Simulation summary

crystal & space group & theory & remark & formation energy [eV/atom] \\
\hline
AsAu$_{2}$O$_{8}$P & C2 & SevenNet-l3i5 (machine-learned potential) & - & -1.00 \\
In$_{2}$N$_{4}$TiZn & P$\bar{6}$m2 & DFT (LDA) & doubtful: it includes the strain energy of another functional's geometry & -0.53 \\
CaF$_{8}$Sr$_{3}$ & Pm$\bar{3}$m & DFT-PBE & - & -3.93 \\
TmEu2ReC7 & Cmcm & PBE+U & - & 0.61 \\